## HfZrO4 [P-4m2, no. 115], (001) biaxial strain, ε = -3%
GGA-PBEsol results
remark: without LO-TO splitting
top optical phonon: 718 cm⁻¹

## La2ZnMo3O10 [I-4m2, no. 119]
MACE-MPA-0 (machine-learned potential) results
bulk modulus: 103 GPa

## TaWS4 [Cm], +3.6% uniaxial strain along [100]
r²SCAN results
remark: doubtful: the average over energy may be far from the value at the Fermi level itself, and can even change the other way
density of states within about 0.4 eV of the Fermi level: 0.280 states/eV per atom

## Li2Si2O5 [I41/a]
mBJ results
calculated band gap: 8.56 eV

## cubic BaMoO3, (110) biaxial strain, ε = +3%
MACE-MPA-0 (machine-learned potential) results
remark: without LO-TO splitting
top optical phonon: 430 cm⁻¹

## AgCuPtSn [F-43m]
DFT-LDA results
volume: 15.6 Å³ per atom

## Pb2Sn4S3Se3 [Pm, no. 6], uniaxial strain ε = -1% along [001]
HSE06@PBE results
remark: doubtful: the step to a band edge, which was taken from another method's bands, may not hold here
calculated band gap: 0.37 eV

## wurtzite SiC, uniaxial strain ε = +0.5% along [0001]
HSE06@PBE results
calculated smallest direct gap: 5.076 eV
lab value: unstrained SiC (3C, F-43m): smallest direct gap = 6.0 eV (298 K)

## Mg4Zn3O7 [R-3m, no. 166]
GGA-PBEsol results
energy of formation: -2.21 eV per atom

## Ba2AlVO6 [Pmm2, no. 25]
r²SCAN results
remark: doubtful
mean electron mass: 1.00 electron masses

## LaAsP2 [C2/m, no. 12], (010) biaxial strain, ε = +1.5%
r²SCAN results
density of states within about 0.2 eV of the Fermi level: 0.432 states/eV per atom
energy relative to the unstrained cell: 3.710 meV/atom
mean in-plane stress, positive in tension: 1.955 GPa

## Lu2CoAl3 [P63/mmc, no. 194]
GGA-PBE results
net moment: 0.00 μB per atom

## ZrSiC2 [P3m1]
GGA-PBEsol results
mean electron mass: 0.50 electron masses

## InI3 [P21/c, no. 14], (001) biaxial strain, ε = -3%
DFT-LDA results
volume: 37.5 Å³ per atom

## In3Al4P3As4 [R3m, no. 160], uniaxial strain ε = -0.8% along [0001]
DFT-LDA results
remark: doubtful: it includes the strain energy of another functional's geometry
energy relative to the unstrained cell: -0.376 meV/atom

## As4O3S3 [C2, no. 5]
r2SCAN+D3(BJ)-ATM results
volume: 20.6 Å³ per atom